non-crystalline Ga-Zn oxide of metal composition Ga:Zn = 1:5, Zn atom (bonded to 4 O; 2.30 Å from the defect) at interstitial H (charge +1; as a hydroxyl; nearest metals Zn at 2.3 Å, Zn at 2.3 Å, Zn at 2.5 Å, Zn at 2.6 Å and Zn at 2.6 Å) by DFT-r2SCAN (remark: such values missed their lab check; a learned potential made the glass) -> quadrupole coupling C_Q of ⁶⁷Zn 27.7 MHz, field-gradient asymmetry η 0.32
non-crystalline In-Zn oxide of metal composition In:Zn = 1:2, Zn atom (bonded to 4 O at 2.03 to 2.06 Å), pristine, quenched model 7 by r2SCAN with semicore states (remark: such values missed their lab check; a learned potential made the glass) -> quadrupole coupling C_Q of ⁶⁷Zn 33.4 MHz
amorphous Ga-Zn oxide (Ga:Zn = 1:1), Zn atom (bonded to 4 O; 3.43 Å from the defect) at an O vacancy holding one H (charge +1; as H on metal; the missing O was bonded to 2 Ga and 1 Zn; nearest metals Ga at 1.8 Å, Ga at 1.9 Å, Zn at 2.6 Å, Zn at 2.9 Å and Ga at 3.3 Å) by LAK on r2SCAN geometries (remark: such values missed their lab check; a learned potential made the glass) -> quadrupole coupling C_Q of ⁶⁷Zn -29.7 MHz
non-crystalline In–Ga–Zn oxide with [In]:[Ga]:[Zn] = 2:1:3, Zn atom (bonded to 4 O; 3.68 Å from the defect) at an O vacancy (charge 0; the missing O was bonded to 2 In, 1 Ga and 1 Zn; nearest metals In at 1.7 Å, Zn at 1.9 Å, Ga at 2.1 Å, In at 2.7 Å and Zn at 3.7 Å) by DFT-r2SCAN (remark: such values missed their lab check; a learned potential made the glass) -> quadrupole coupling C_Q of ⁶⁷Zn 24.1 MHz, field-gradient asymmetry η 0.13
non-crystalline Ga-Zn oxide of metal composition Ga:Zn = 1:2, Zn atom (bonded to 4 O at 1.92 to 2.12 Å), pristine, quenched model 6 by r2SCAN with semicore states (remark: such values missed their lab check; a learned potential made the glass) -> quadrupole coupling C_Q of ⁶⁷Zn 28.2 MHz
non-crystalline In-Zn oxide of metal composition In:Zn = 2:1, Zn atom (bonded to 4 O; 3.93 Å from the defect) at an O vacancy (charge +2; the missing O was bonded to 3 In; nearest metals In at 1.9 Å, In at 2.2 Å, In at 2.5 Å, In at 3.0 Å and In at 3.2 Å) by DFT-r2SCAN (remark: such values missed their lab check; a learned potential made the glass) -> quadrupole coupling C_Q of ⁶⁷Zn -12.7 MHz, field-gradient asymmetry η 0.34
non-crystalline In–Ga–Zn oxide with [In]:[Ga]:[Zn] = 1:3:6, Zn atom (bonded to 4 O at 1.96 to 1.99 Å), pristine, quenched model 7 by r2SCAN with semicore states (remark: such values missed their lab check; a learned potential made the glass) -> quadrupole coupling C_Q of ⁶⁷Zn -12.7 MHz
non-crystalline In-Zn oxide of metal composition In:Zn = 1:5, Zn atom (bonded to 4 O; 3.60 Å from the defect) at an O vacancy holding two H (charge 0; as two H on metals; the missing O was bonded to 2 In and 2 Zn; nearest metals Zn at 1.9 Å, In at 2.2 Å, In at 2.5 Å, Zn at 2.7 Å and Zn at 3.6 Å) by DFT-r2SCAN (remark: such values missed their lab check; a learned potential made the glass) -> quadrupole coupling C_Q of ⁶⁷Zn 13.3 MHz, field-gradient asymmetry η 0.38